Calculated properties

fluorinated rutile SnO2 (110) facet with 9.3 × 10¹⁴ F atoms/cm², top Sn atom (originally bonded to 5 O and 1 F) carrying 4 tfac (the surface has 4 F fewer; tfac = trifluoroacetylacetonate), simulation cell with a 1.29 nm² cross-section parallel to the surface
functional: r2SCAN+rVV10
remark: a state may be metastable; crowded by its periodic images; sensitive to the slab's thickness
Bader charge of the Sn atom: 2.67 e
total Bader charge of the ligands: -2.54 e
outward displacement of the Sn atom: 4.55 Å
number of the Sn atom's remaining bonds to the surface: 0